BiKFr₂H₂F₄ (I4/mmm) by r²SCAN => frequency of the lowest Γ-point optical mode (negative values denote imaginary frequencies) -31.03 cm⁻¹, average high-frequency dielectric constant 2.886, n_avg (long-wavelength limit, mean over directions) 1.699, ne − no 0.188